Relaxed structures from a DFT study of As on In's site near the interface of HfO2 on In-terminated InAs(001)

They can include metastable forms and reference structures, such as a clean host or a free molecule. Learned potentials proposed many of the starting structures, and made any amorphous part.

A periodic cell (As41H2Hf42In47O95), relaxed in r2SCAN:
227
Lattice="12.2171 0 0 0 12.2171 0 -0.5656 0.4822 28.2393" pbc="T T T"
O 0.872 0.67 0.01
In 5.936 3.254 0.244
In 12.046 2.66 0.257
In 8.619 6.908 0.411
In 9.227 11.832 0.451
In 3.127 5.728 0.618
In 2.822 0.05 0.751
As 7.415 4.897 1.726
As 4.454 7.757 1.75
As 10.638 7.981 1.674
As 10.345 1.54 1.841
As 1.19 4.429 1.78
As 7.291 10.717 1.772
As 4.558 1.642 1.884
As 1.274 10.632 2.046
In 8.915 3.291 3.246
As 11.986 6.244 3.199
In 2.897 3.117 3.317
In 8.979 9.273 3.267
In 5.981 0.087 3.41
In 11.983 0.086 3.381
In 5.928 6.328 3.387
In 2.872 9.092 3.388
As 4.35 4.747 4.834
As 10.551 4.786 4.762
As 1.35 1.62 4.853
As 7.466 1.727 4.866
As 1.222 7.632 4.883
As 7.49 7.807 4.891
As 4.393 10.751 4.869
As 10.415 10.82 4.886
In 12.08 3.218 6.333
In 8.952 0.169 6.415
In 5.88 3.222 6.366
In 2.825 6.199 6.425
In 9 6.263 6.372
In 5.949 9.315 6.429
In 11.987 9.293 6.367
In 2.87 12.302 6.373
As 4.346 1.685 7.892
As 10.541 1.69 7.871
As 7.426 4.755 7.879
As 4.383 7.763 7.898
As 10.503 7.761 7.93
As 1.357 10.768 7.896
As 1.288 4.733 7.979
As 7.473 10.83 7.976
In 8.999 3.236 9.348
In 5.901 6.271 9.449
In -0.184 12.307 9.378
In 5.868 12.367 9.404
In 2.842 3.204 9.465
In 12.012 6.303 9.525
In 2.886 9.269 9.466
In 8.996 9.252 9.502
As 7.457 1.706 10.813
As 1.275 1.651 10.919
As 4.314 4.814 10.995
As 10.41 4.786 10.975
As 7.41 7.763 11.043
As 10.651 10.702 10.977
As 4.425 10.795 10.973
As 1.34 7.823 11.072
In 8.944 12.247 12.193
In 5.994 3.3 12.32
In 11.929 3.188 12.395
In 2.834 12.34 12.383
In 8.922 6.27 12.619
In 5.966 9.344 12.614
In 2.803 6.312 12.655
In -0.02 9.357 12.778
As 4.502 1.667 13.675
As 10.22 1.683 13.735
As 1.247 4.578 14.031
As 7.742 10.783 13.958
As 7.339 4.687 14.137
As 10.576 7.656 14.181
As 4.295 7.954 14.181
As 1.512 11.066 14.251
In 6.019 12.354 15.118
In 3.101 3.16 15.247
In 11.816 0.439 15.322
In 8.529 2.726 15.504
In 11.527 5.543 15.519
In 5.601 6.103 15.493
In 9.432 9.407 15.77
In 3.234 9.732 15.949
O 11.073 10.802 16.045
O 10.075 4.142 16.134
O 3.916 4.917 16.062
O 5.154 10.82 16.224
O 6.694 1.705 16.442
O 2.739 1.709 16.626
O -0.137 2.018 16.787
H 8.18 9.334 16.954
O 9.434 1.703 17.188
O 1.566 9.265 17.312
O 5.616 6.355 17.646
O 10.881 8.371 17.563
O 11.789 5.38 17.691
O 8.429 6.55 17.652
Hf -0.259 10.133 17.742
Hf 10.712 3.235 17.834
O 4.126 9.07 17.815
Hf 1.457 1.704 18.032
Hf 3.863 5.316 18.067
Hf 5.679 10.381 18.18
Hf 5.843 1.834 18.272
O 4.701 3.384 18.299
O 0.789 11.954 18.287
O 2.28 3.937 18.548
Hf 10.235 6.73 18.5
O 7.529 11.413 18.523
O 4.904 12.307 18.491
O 10.118 10.907 18.614
O 2.29 6.559 18.697
Hf 9.08 0.509 18.803
Hf 7.075 6.818 18.999
O 6.9 8.897 19.013
Hf 2.574 8.694 19.088
O 0.112 3.103 19.212
O 9.75 4.612 19.154
O 7.556 2.049 19.266
Hf 0.766 5.177 19.445
O 10.028 2.14 19.648
O 2.596 1.318 19.691
O 0.462 9.627 19.679
Hf 8.635 9.972 19.723
O 2.895 10.614 19.755
O 9.019 7.789 19.858
O 4.362 5.142 20.044
O 11.756 6.884 19.968
O 7.227 5.085 20.073
Hf 3.481 3.246 20.226
O 4.331 7.932 20.179
O 5.331 10.478 20.242
Hf 8.466 3.523 20.325
O 5.053 1.919 20.419
Hf 1.217 11.514 20.413
Hf 4.234 12.151 20.458
O 11.729 12.547 20.567
O 8.99 11.863 20.74
O 2.14 4.92 20.99
Hf 11.534 2.393 21.112
O 1.835 7.873 21.116
O 10.22 9.546 21.234
Hf -0.064 8.429 21.276
O -0.294 4.565 21.394
Hf 3.459 6.528 21.411
O 6.874 7.315 21.469
Hf 5.613 8.922 21.49
O 7.67 9.78 21.693
O 2.646 12.192 21.834
O 1.216 2.546 21.855
O 5.801 12.37 21.898
O 6.974 3.304 22.033
O 9.723 3.251 21.994
O 8.874 5.858 22.038
Hf 8.87 7.965 22.009
Hf 10.559 11.53 22.079
O 0.395 10.475 22.16
O 3.729 2.935 22.274
Hf 6.898 5.322 22.342
O 4.99 5.625 22.515
Hf 5.511 1.984 22.595
O 10.848 7.443 22.641
O 11.18 1.179 22.71
Hf 10.559 5.114 22.818
O 4.226 8.071 22.767
Hf 1.409 4.489 22.888
Hf 2.332 1.478 23.222
O 5.576 10.124 23.223
Hf 7.147 11.423 23.153
O 2.727 5.896 23.314
O 9.021 12.286 23.399
O 0.088 5.65 23.856
Hf 9.822 1.972 23.971
O 8.591 8.067 23.967
O 10.821 10.643 24.021
O 4.089 1.079 24.102
O 6.69 1.075 24.087
O 11.096 3.529 24.134
O 1.029 0.452 24.339
O 1.901 3.204 24.349
O 6.849 5.367 24.35
Hf 4.515 6.174 24.426
Hf 0.708 10.602 24.361
Hf 4.244 9.279 24.546
O 9.82 5.751 24.681
O 0.36 8.601 24.65
O 2.728 10.607 24.707
Hf 10.584 7.839 24.801
O 8.37 3.046 24.881
O 7.755 10.552 24.952
O 5.749 7.835 25.056
O 3.173 7.677 25.224
O 4.127 4.557 25.435
O 10.621 0.981 25.52
Hf 9.615 11.224 25.65
Hf 11.576 4.825 25.739
Hf 7.467 8.603 25.713
Hf 7 1.836 25.944
Hf 8.255 4.892 25.891
O 9.7 9.149 26.03
Hf 3.913 12.271 26.006
Hf 1.321 7.441 26.126
O 5.031 10.448 26.051
Hf 0.338 1.026 26.253
Hf 2.537 3.696 26.288
O 1.367 5.353 26.275
O 11.515 6.836 26.252
O 0.15 11.15 26.267
O 2.444 1.502 26.509
O 8.209 0.499 26.641
O 0.259 3.124 26.568
O 8.097 6.778 26.612
O 5.277 1.281 26.706
O 6.899 3.655 26.969
O 10.015 4.344 26.961
H 2.906 6.982 27.328
O 0.974 8.606 27.61
O 6.903 8.905 27.65
O 10.054 11.172 27.668
O 3.466 11.475 27.84
O 3.404 4.327 28.032
In -0.42 10.036 28.139
In 5.091 10.015 28.209

A periodic cell (As41H2Hf42In47O95), relaxed in r2SCAN:
227
Lattice="12.2171 0 0 0 12.2171 0 -0.5656 0.4822 28.2393" pbc="T T T"
O 0.852 0.679 0.017
In 11.97 2.67 0.239
In 5.88 3.292 0.234
In 8.579 6.91 0.403
In 9.246 11.802 0.475
In 3.112 5.873 0.627
In 2.812 0.066 0.762
As 1.125 4.516 1.724
As 7.389 4.879 1.728
As 10.713 7.801 1.682
As 4.451 7.823 1.795
As 7.337 10.654 1.803
As 10.31 1.531 1.852
As 4.523 1.679 1.901
As 1.304 10.626 2.076
As 11.082 5.405 2.325
In 8.819 3.216 3.305
In 9.039 9.186 3.328
In 11.959 0.069 3.36
In 2.88 3.186 3.375
In 5.903 6.306 3.377
In 5.957 12.268 3.389
In 2.806 9.027 3.509
As 10.533 4.755 4.687
As 1.112 7.449 4.71
As 1.344 1.61 4.825
As 7.409 1.647 4.899
As 4.343 4.784 4.885
As 7.462 7.782 4.896
As 4.38 10.744 4.861
As 10.473 10.766 4.907
In -0.095 3.238 6.31
In -0.066 9.186 6.275
In 8.981 0.124 6.404
In 5.873 3.22 6.376
In 2.772 6.344 6.372
In 9.032 6.286 6.351
In 5.946 9.329 6.429
In 2.881 12.309 6.366
As 10.554 1.701 7.83
As 4.343 1.687 7.9
As 1.322 4.767 7.948
As 7.458 4.753 7.851
As 4.401 7.772 7.906
As 10.548 7.787 7.893
As 1.366 10.765 7.873
As 7.485 10.822 7.978
In 9.014 3.231 9.333
In -0.175 12.308 9.345
In 5.923 6.268 9.43
In 5.876 12.366 9.399
In 2.835 3.221 9.451
In 12.011 6.294 9.495
In 9.022 9.239 9.481
In 2.897 9.284 9.457
As 7.467 1.709 10.803
As 1.277 1.651 10.902
As 4.327 4.817 10.98
As 10.418 4.783 10.965
As 1.344 7.822 11.05
As 7.428 7.761 11.03
As 10.661 10.708 10.958
As 4.435 10.8 10.975
In 8.958 12.251 12.181
In 6 3.301 12.311
In 11.935 3.185 12.383
In 2.837 12.346 12.374
In 2.812 6.319 12.636
In 8.933 6.267 12.612
In 5.975 9.337 12.603
In -0.009 9.356 12.759
As 4.505 1.672 13.67
As 10.226 1.685 13.733
As 7.743 10.792 13.944
As 1.252 4.583 14.018
As 7.342 4.689 14.134
As 10.583 7.661 14.175
As 4.301 7.954 14.177
As 1.517 11.067 14.242
In 6.019 12.358 15.115
In 3.1 3.164 15.242
In 11.824 0.439 15.317
In 8.533 2.731 15.501
In 11.535 5.546 15.515
In 5.601 6.101 15.493
In 9.424 9.428 15.739
In 3.236 9.734 15.945
O 11.075 10.806 16.045
O 10.083 4.145 16.133
O 3.917 4.916 16.069
O 5.158 10.824 16.225
O 6.691 1.705 16.445
O 2.741 1.717 16.629
O -0.136 2.015 16.792
H 8.203 9.33 16.953
O 9.431 1.71 17.189
O 1.569 9.27 17.315
O 5.617 6.354 17.649
O 10.892 8.368 17.572
O 11.792 5.378 17.695
O 8.431 6.547 17.655
Hf -0.262 10.13 17.741
Hf 10.715 3.237 17.834
O 4.125 9.075 17.816
Hf 1.46 1.707 18.035
Hf 3.865 5.316 18.073
Hf 5.679 10.384 18.181
Hf 5.842 1.834 18.274
O 4.703 3.386 18.312
O 0.793 11.957 18.295
Hf 10.238 6.73 18.498
O 7.53 11.413 18.52
O 4.902 12.308 18.497
O 2.282 3.938 18.557
O 10.12 10.909 18.614
O 2.291 6.559 18.704
Hf 9.08 0.511 18.8
Hf 7.076 6.818 19
O 6.899 8.898 19.011
Hf 2.573 8.697 19.088
O 0.113 3.103 19.218
O 9.749 4.609 19.157
O 7.556 2.047 19.269
Hf 0.766 5.176 19.45
O 2.595 1.318 19.698
O 10.028 2.139 19.65
O 0.462 9.631 19.683
Hf 8.636 9.974 19.72
O 2.896 10.613 19.767
O 9.02 7.79 19.857
O 11.755 6.883 19.972
O 4.362 5.145 20.054
O 7.225 5.082 20.076
Hf 3.483 3.248 20.235
O 4.328 7.933 20.181
O 5.335 10.483 20.246
Hf 8.467 3.521 20.326
O 5.053 1.918 20.43
Hf 1.217 11.519 20.412
Hf 4.235 12.153 20.466
O 11.725 12.548 20.573
O 8.99 11.862 20.736
O 2.138 4.921 21.001
Hf 11.533 2.392 21.117
O 1.831 7.873 21.123
O 10.219 9.548 21.238
Hf -0.067 8.429 21.274
O -0.298 4.565 21.399
Hf 3.456 6.532 21.417
O 6.87 7.313 21.462
Hf 5.612 8.923 21.489
O 7.67 9.779 21.693
O 2.644 12.197 21.842
O 1.215 2.55 21.865
O 5.799 12.37 21.912
O 9.721 3.247 21.999
O 6.972 3.302 22.04
O 8.868 5.855 22.039
Hf 8.866 7.965 22.003
Hf 10.555 11.533 22.081
O 0.391 10.48 22.167
O 3.732 2.936 22.285
Hf 6.891 5.32 22.335
O 4.986 5.629 22.527
Hf 5.512 1.983 22.609
O 10.841 7.443 22.641
O 11.186 1.178 22.719
Hf 10.552 5.111 22.819
O 4.222 8.077 22.764
Hf 1.403 4.491 22.897
Hf 2.334 1.484 23.23
O 5.583 10.12 23.228
Hf 7.149 11.424 23.16
O 2.724 5.894 23.325
O 9.016 12.296 23.386
O 0.078 5.657 23.857
Hf 9.825 1.964 23.98
O 8.579 8.06 23.962
O 10.815 10.658 24.037
O 4.087 1.082 24.118
O 6.687 1.07 24.108
O 11.096 3.528 24.139
O 6.847 5.354 24.349
O 1.032 0.46 24.351
O 1.902 3.211 24.364
Hf 4.508 6.175 24.437
Hf 0.706 10.612 24.353
Hf 4.242 9.285 24.544
O 9.81 5.745 24.685
O 0.348 8.611 24.651
O 2.723 10.607 24.706
Hf 10.573 7.834 24.797
O 8.373 3.029 24.903
O 7.76 10.556 24.957
O 5.738 7.831 25.058
O 3.163 7.685 25.208
O 10.619 0.973 25.536
O 4.124 4.578 25.488
Hf 11.566 4.831 25.739
Hf 7.462 8.6 25.704
Hf 9.618 11.209 25.68
Hf 8.231 4.885 25.889
Hf 7.009 1.818 25.969
O 9.681 9.134 26.025
Hf 3.908 12.275 26.018
Hf 1.316 7.44 26.105
O 5.022 10.45 26.058
Hf 0.341 1.044 26.261
Hf 2.519 3.714 26.314
O 1.352 5.364 26.258
O 11.505 6.841 26.253
O 0.168 11.16 26.277
O 2.443 1.515 26.531
O 0.252 3.137 26.582
O 8.072 6.77 26.607
O 8.223 0.476 26.668
O 5.282 1.266 26.721
O 6.872 3.651 26.969
O 10.008 4.338 26.968
H 2.932 6.968 27.279
O 1.001 8.582 27.619
O 6.901 8.915 27.641
O 10.065 11.101 27.706
O 3.466 11.486 27.857
O 3.316 4.372 28.087
In -0.319 10.083 28.142
In 5.094 10.027 28.22

A periodic cell (As41H2Hf42In47O95), relaxed in r2SCAN:
227
Lattice="12.2171 0 0 0 12.2171 0 -0.5656 0.4822 28.2393" pbc="T T T"
O 1.039 0.679 0.045
In 5.886 3.212 0.181
In 8.606 6.85 0.434
In 9.352 11.917 0.438
In 0.278 2.69 0.454
In 2.669 6.363 0.793
In 2.919 12.224 0.843
As 7.334 4.883 1.7
As 10.677 7.943 1.707
As 7.347 10.857 1.738
As 10.475 1.646 1.764
As 4.491 7.951 1.796
As 4.585 1.669 1.948
As 1.035 4.702 1.974
As 1.25 10.659 2.09
In 8.935 3.317 3.15
In 2.881 3.278 3.177
In 8.947 9.356 3.238
In 11.952 0.157 3.414
In 5.886 6.352 3.37
In 2.918 9.233 3.443
In 6.015 0.143 3.462
As 11.136 7.107 4.045
As 1.399 1.699 4.788
As 4.354 4.757 4.827
As 10.525 4.788 4.75
As 7.529 1.786 4.87
As 1.235 7.678 4.854
As 7.48 7.825 4.861
As 4.424 10.833 4.948
As 10.421 10.841 4.899
In -0.099 3.229 6.312
In 2.854 0.179 6.377
In 8.966 0.192 6.423
In 5.893 3.244 6.353
In 2.807 6.166 6.413
In 8.942 6.232 6.384
In 5.96 9.312 6.437
In 12.014 9.332 6.401
As 4.351 1.733 7.902
As 10.543 1.737 7.862
As 7.374 4.771 7.921
As 4.339 7.784 7.876
As 10.474 7.78 7.905
As 1.364 10.84 7.906
As 1.262 4.756 7.993
As 7.469 10.853 7.975
In 5.856 0.169 9.401
In 8.99 3.262 9.354
In 12.016 12.348 9.388
In 2.833 3.237 9.473
In 5.847 6.301 9.462
In 11.974 6.343 9.521
In 2.869 9.301 9.463
In 8.989 9.27 9.496
As 7.448 1.722 10.809
As 1.268 1.678 10.926
As 4.291 4.834 11.017
As 10.398 4.806 10.98
As 7.39 7.785 11.032
As 10.638 10.724 10.971
As 4.416 10.813 10.971
As 1.325 7.845 11.064
In 8.923 12.257 12.194
In 5.985 3.313 12.321
In 11.913 3.204 12.402
In 2.819 12.351 12.385
In 8.894 6.282 12.615
In 5.955 9.361 12.617
In 2.776 6.334 12.664
In -0.034 9.376 12.775
As 4.496 1.672 13.671
As 10.205 1.689 13.733
As 1.232 4.59 14.036
As 7.736 10.788 13.96
As 7.327 4.694 14.141
As 10.561 7.661 14.169
As 4.283 7.965 14.18
As 1.499 11.075 14.251
In 6.007 12.354 15.119
In 3.09 3.163 15.241
In 11.798 0.441 15.322
In 8.513 2.723 15.507
In 11.506 5.547 15.518
In 5.584 6.109 15.495
In 9.432 9.392 15.786
In 3.223 9.734 15.952
O 11.062 10.803 16.044
O 10.058 4.14 16.131
O 3.904 4.917 16.058
O 5.144 10.818 16.223
O 6.683 1.704 16.442
O 2.719 1.707 16.611
O -0.151 2.016 16.782
H 8.148 9.335 16.934
O 9.421 1.696 17.189
O 1.557 9.264 17.311
O 5.603 6.349 17.647
O 8.42 6.551 17.649
O 10.865 8.37 17.553
O 11.776 5.379 17.686
Hf -0.267 10.135 17.742
Hf 10.698 3.232 17.832
O 4.12 9.061 17.814
Hf 1.446 1.707 18.025
Hf 3.851 5.302 18.069
Hf 5.672 10.373 18.18
Hf 5.833 1.828 18.277
O 4.684 3.37 18.292
O 0.772 11.955 18.283
O 2.264 3.926 18.545
Hf 10.224 6.727 18.5
O 7.52 11.409 18.533
O 4.898 12.298 18.49
O 10.107 10.9 18.617
O 2.281 6.551 18.697
Hf 9.072 0.504 18.809
Hf 7.065 6.815 18.995
O 6.897 8.893 19.006
Hf 2.567 8.686 19.087
O 0.097 3.099 19.204
O 9.741 4.609 19.15
O 7.548 2.042 19.268
Hf 0.751 5.169 19.443
O 10.02 2.135 19.647
O 2.586 1.3 19.678
O 0.45 9.627 19.675
Hf 8.626 9.969 19.731
O 2.885 10.606 19.747
O 9.016 7.791 19.858
O 4.345 5.125 20.04
O 11.749 6.88 19.962
O 7.219 5.079 20.061
Hf 3.457 3.231 20.234
O 4.321 7.926 20.186
O 5.32 10.464 20.241
Hf 8.46 3.516 20.327
O 5.039 1.909 20.416
Hf 1.212 11.514 20.407
Hf 4.228 12.139 20.457
O 11.717 12.533 20.575
O 8.988 11.86 20.753
O 2.125 4.92 20.988
Hf 11.526 2.389 21.11
O 1.826 7.875 21.116
O 10.211 9.548 21.241
Hf -0.073 8.425 21.268
O -0.306 4.556 21.389
Hf 3.445 6.519 21.412
O 6.865 7.312 21.46
Hf 5.603 8.914 21.497
O 7.659 9.772 21.693
O 1.222 2.534 21.82
O 2.638 12.181 21.826
O 5.809 12.358 21.886
O 9.717 3.246 21.992
O 6.966 3.297 22.021
O 8.865 5.858 22.028
Hf 8.864 7.961 22.015
Hf 10.561 11.522 22.09
O 0.396 10.461 22.165
O 3.726 2.925 22.272
Hf 6.883 5.315 22.319
O 4.974 5.607 22.487
Hf 5.506 1.97 22.589
O 10.846 7.453 22.64
O 11.168 1.18 22.711
Hf 10.542 5.102 22.819
O 4.229 8.055 22.786
Hf 1.393 4.495 22.889
Hf 2.318 1.473 23.221
O 5.574 10.118 23.231
Hf 7.147 11.413 23.154
O 2.718 5.897 23.316
O 9.032 12.255 23.427
O 0.061 5.647 23.848
Hf 9.833 1.948 24.005
O 8.589 8.078 23.971
O 4.093 1.059 24.071
O 6.689 1.055 24.083
O 11.077 3.521 24.148
O 10.843 10.622 24.05
O 0.998 0.427 24.323
O 1.86 3.176 24.308
O 6.798 5.39 24.321
Hf 4.549 6.156 24.413
Hf 0.734 10.588 24.356
Hf 4.263 9.26 24.566
O 9.801 5.771 24.653
O 0.388 8.588 24.695
O 2.751 10.598 24.705
Hf 10.591 7.829 24.797
O 8.351 3.036 24.852
O 7.755 10.543 24.964
O 5.76 7.833 25.079
O 3.193 7.654 25.271
O 4.132 4.555 25.41
O 10.651 0.941 25.533
Hf 7.478 8.594 25.735
Hf 9.612 11.198 25.652
Hf 11.522 4.805 25.76
Hf 7.012 1.82 25.938
Hf 8.239 4.887 25.883
O 9.703 9.132 26.042
Hf 3.917 12.27 25.983
Hf 1.348 7.357 26.104
O 5.056 10.438 26.058
O 1.343 5.327 26.204
Hf 0.377 1.015 26.267
Hf 2.54 3.683 26.266
O 11.513 6.827 26.253
O 0.261 11.123 26.313
O 2.447 1.47 26.395
O 8.243 0.492 26.637
O 0.239 3.109 26.6
O 8.078 6.773 26.623
O 5.288 1.263 26.694
O 6.884 3.635 26.948
O 9.927 4.402 26.9
H 2.854 6.7 27.438
O 1.009 8.436 27.747
O 6.954 8.913 27.692
O 10.111 11.138 27.684
O 3.49 11.481 27.837
O 3.363 4.04 27.983
In -0.311 10.053 28.136
In 5.173 10.089 28.209

A periodic cell (As41H2Hf42In47O95), relaxed in r2SCAN:
227
Lattice="12.2171 0 0 0 12.2171 0 -0.5656 0.4822 28.2393" pbc="T T T"
O 0.846 0.745 0.057
In 11.943 2.739 0.221
In 5.882 3.301 0.218
In 8.725 6.989 0.371
In 9.237 11.925 0.444
In 2.842 0.096 0.714
In 2.685 6.651 0.828
As 7.404 4.955 1.645
As 10.791 7.741 1.696
As 1.208 4.668 1.797
As 7.362 10.76 1.798
As 4.611 1.621 1.89
As 10.381 1.581 1.888
As 4.582 8.037 1.865
As 1.278 10.658 1.97
In 9.147 9.223 3.111
In 2.986 3.195 3.218
In 8.877 3.343 3.171
In 6.021 0.101 3.445
In 12.067 0.1 3.388
In 5.945 6.317 3.37
In 2.924 9.315 3.435
As 0.62 5.339 4.136
As 1.402 1.701 4.812
As 10.53 4.724 4.804
As 4.378 4.779 4.846
As 1.286 7.662 4.826
As 7.555 7.85 4.798
As 10.436 10.825 4.829
As 7.514 1.762 4.871
As 4.451 10.831 4.982
In 11.956 9.283 6.329
In 2.87 0.174 6.389
In 8.982 0.155 6.386
In 12.053 3.147 6.39
In 5.91 3.241 6.36
In 9.006 6.323 6.351
In 6.028 9.294 6.414
In 2.873 6.265 6.45
As 1.379 10.749 7.842
As 10.546 1.619 7.922
As 4.375 1.724 7.912
As 7.473 4.766 7.864
As 4.457 7.781 7.921
As 10.528 7.762 7.939
As 1.311 4.738 7.956
As 7.507 10.835 7.973
In 9.022 3.232 9.348
In -0.152 12.247 9.391
In 5.887 12.369 9.395
In 2.854 3.232 9.471
In -0.168 6.287 9.519
In 5.945 6.258 9.461
In 2.914 9.281 9.45
In 9.02 9.257 9.505
As 7.469 1.71 10.81
As 1.294 1.641 10.902
As 4.336 4.821 11.002
As 10.43 4.786 10.971
As 7.438 7.765 11.048
As 10.666 10.685 11.002
As 4.442 10.804 10.968
As 1.363 7.831 11.058
In 8.955 12.25 12.192
In 6.004 3.295 12.325
In 11.942 3.172 12.383
In 2.848 12.343 12.383
In 8.941 6.263 12.623
In 5.976 9.342 12.612
In 2.818 6.32 12.652
In 0.001 9.343 12.788
As 4.511 1.666 13.681
As 10.226 1.685 13.735
As 1.256 4.574 14.017
As 7.751 10.782 13.952
As 7.343 4.689 14.14
As 10.593 7.647 14.185
As 4.304 7.956 14.183
As 1.522 11.067 14.25
In 6.025 12.346 15.12
In 3.103 3.159 15.248
In 11.817 0.432 15.319
In 8.526 2.724 15.503
In 11.537 5.531 15.518
In 5.6 6.1 15.502
In 9.437 9.395 15.771
In 3.232 9.729 15.951
O 11.074 10.795 16.039
O 10.076 4.138 16.129
O 3.914 4.916 16.066
O 5.155 10.813 16.224
O 6.686 1.7 16.444
O 2.726 1.706 16.621
O -0.147 2.009 16.786
H 8.167 9.326 16.936
O 9.422 1.702 17.187
O 1.56 9.259 17.311
O 10.869 8.368 17.562
O 11.782 5.378 17.691
O 5.609 6.35 17.653
O 8.421 6.548 17.654
Hf -0.264 10.13 17.741
Hf 10.704 3.231 17.832
O 4.121 9.062 17.816
Hf 1.447 1.698 18.031
Hf 3.858 5.307 18.076
Hf 5.672 10.376 18.182
Hf 5.83 1.828 18.272
O 4.69 3.377 18.299
O 0.777 11.948 18.285
Hf 10.227 6.727 18.5
O 7.52 11.41 18.524
O 4.894 12.299 18.492
O 2.269 3.932 18.551
O 10.108 10.903 18.609
O 2.282 6.553 18.698
Hf 9.07 0.504 18.802
Hf 7.069 6.82 19.002
O 6.897 8.896 19.007
Hf 2.567 8.685 19.087
O 0.101 3.097 19.206
O 9.737 4.605 19.15
O 7.544 2.043 19.267
Hf 0.755 5.172 19.446
O 10.018 2.135 19.647
O 2.589 1.307 19.684
O 0.451 9.619 19.676
Hf 8.628 9.971 19.724
O 2.883 10.606 19.751
O 9.012 7.786 19.862
O 11.743 6.877 19.971
O 4.35 5.131 20.052
O 7.222 5.089 20.081
Hf 3.458 3.236 20.235
O 4.324 7.924 20.186
O 5.319 10.469 20.244
Hf 8.453 3.516 20.323
O 5.036 1.914 20.422
Hf 1.205 11.501 20.417
Hf 4.219 12.142 20.458
O 11.72 12.538 20.569
O 8.986 11.861 20.739
O 2.127 4.924 20.994
Hf 11.524 2.389 21.108
O 1.824 7.868 21.116
O 10.209 9.547 21.232
Hf -0.073 8.428 21.277
O -0.306 4.553 21.388
Hf 3.447 6.525 21.42
O 6.864 7.32 21.475
Hf 5.598 8.921 21.5
O 7.659 9.783 21.694
O 1.217 2.536 21.826
O 2.629 12.179 21.83
O 5.781 12.361 21.899
O 6.955 3.304 22.027
O 9.708 3.25 21.99
O 8.862 5.869 22.049
Hf 8.863 7.973 22.014
Hf 10.554 11.527 22.084
O 0.383 10.461 22.165
O 3.711 2.939 22.278
Hf 6.886 5.321 22.333
O 4.982 5.633 22.521
Hf 5.488 1.981 22.588
O 11.175 1.181 22.71
O 10.843 7.456 22.651
Hf 10.549 5.115 22.809
O 4.196 8.083 22.775
Hf 1.404 4.478 22.89
Hf 2.294 1.462 23.227
O 5.576 10.116 23.236
Hf 7.137 11.429 23.154
O 2.718 5.893 23.326
O 9.016 12.286 23.4
O 0.074 5.653 23.835
Hf 9.811 1.971 23.971
O 8.598 8.087 23.975
O 10.815 10.635 24.027
O 4.063 1.067 24.087
O 6.681 1.087 24.073
O 11.09 3.527 24.122
O 1.867 3.171 24.328
O 6.836 5.367 24.349
O 1.002 0.431 24.362
Hf 4.51 6.148 24.444
Hf 0.689 10.597 24.397
Hf 4.238 9.265 24.553
O 9.817 5.75 24.679
O 0.369 8.585 24.701
O 2.716 10.584 24.724
Hf 10.578 7.84 24.814
O 8.37 3.062 24.874
O 7.755 10.562 24.952
O 5.742 7.828 25.056
O 3.184 7.654 25.291
O 4.119 4.544 25.44
O 10.613 0.984 25.523
Hf 11.575 4.819 25.713
Hf 7.449 8.615 25.7
Hf 9.606 11.237 25.655
Hf 6.973 1.862 25.932
Hf 8.233 4.905 25.882
O 5.046 10.458 26.027
Hf 3.897 12.26 25.985
Hf 1.336 7.379 26.122
O 9.722 9.163 26.053
O 1.359 5.344 26.188
Hf 0.305 0.978 26.315
Hf 2.514 3.664 26.305
O 11.513 6.826 26.263
O 0.13 11.107 26.312
O 2.395 1.433 26.514
O 8.187 0.536 26.632
O 0.246 3.139 26.595
O 8.099 6.801 26.584
O 5.253 1.284 26.672
O 6.886 3.675 26.957
O 10.015 4.347 26.97
H 2.801 6.671 27.498
O 6.927 8.95 27.634
O 0.983 8.48 27.747
O 10.036 11.242 27.663
O 3.502 11.485 27.841
O 3.342 4.055 28.008
In 11.579 9.871 28.223
In 5.185 10.135 28.197
